formula, space group, system, method, remark, result
orthorhombic NbO8TaV2, #35, alternating spin-up and spin-down (110) planes, r²SCAN, -, largest spin moment on one atom 1.737 μB; energy relative to the ferromagnetic start 58.99 meV per V atom
Cr2Se2ClI, Pmm2, +2% biaxial strain in the (001) plane, MVS, -, largest spin moment on one atom 3.285 μB
tetragonal oxygen (O), #136, at 4 GPa, rev-vdW-DF2, -, largest spin moment on one atom 0.810 μB
tetragonal Sn3U, #123, under biaxial strain of +1.5% in the (110) plane, GGA-PBEsol, doubtful: the result may have an error that comes from the set-up or the analysis, largest spin moment on one atom 1.910 μB
monoclinic Se4Ti3, #12, "[010], [001] shear strain component = +3.6%", GGA-PBEsol, doubtful, largest spin moment on one atom 0.107 μB
orthorhombic Fe3PdSc4, #65, -, GGA-PBEsol, doubtful: two programs disagree under PBEsol, largest spin moment on one atom 1.455 μB
triclinic LaO6RuSr2, #2, -, r²SCAN, -, largest spin moment on one atom 2.120 μB; median energy of the optical transitions 6.525 eV
PbReF6, R-3, -, vdW-DF, -, largest spin moment on one atom 2.219 μB
monoclinic F6NiTa, #12, in the PdTaF6 lattice, rev-vdW-DF2, -, largest spin moment on one atom 1.018 μB
orthorhombic triuranium octoxide (U3O8), #65, "input structure: Cmmm, No. 65", BEEF-vdW, -, largest spin moment on one atom 0.779 μB
monoclinic O7Si2VZr, #5, magnetic ordering: ferromagnetic, revTPSS, -, largest spin moment on one atom 2.569 μB
tetragonal AgCu2F8Sc, #82, "(001) biaxial strain, ε∥ = +3.6%, ε⊥ = 0", r2SCAN+D3(BJ)-ATM, -, "largest spin moment on one atom 0.777 μB; energy relative to the unstrained cell 24.52 meV/atom; mean in-plane stress, positive in tension 8.290 GPa"
monoclinic MgO12V5, #5, -, HSE, -, largest spin moment on one atom 2.167 μB
orthorhombic Cr3Pt13, #38, -, GGA-PBEsol, not the ground state; doubtful, largest spin moment on one atom 2.452 μB
CaMgV4O10, Amm2, -, HLE17, -, largest spin moment on one atom 1.135 μB
cubic Co3MgO12V4, #204, -, GGA-PBEsol, -, largest spin moment on one atom 1.320 μB